With HSE06 hybrid DFT, we obtain for a silicon–vacancy defect pair (Si_B–v_N) in c-boron nitride (charge +1, spin 1/2, about Cs symmetry, nucleus: B with 4 N at 1.56 to 1.57 Å, 2.49 Å from the atom with the most spin, mean of 2 alike) a quadrupole coupling eQVzz/h of ¹¹B of 0.24 MHz, a field-gradient asymmetry η of 0.35, a net spin on the atom (in its Voronoi cell) of 0.010 electrons, a net s spin on the atom (in its PAW sphere) of 0.002 electrons and a net p spin on the atom (in its PAW sphere) of 0.006 electrons.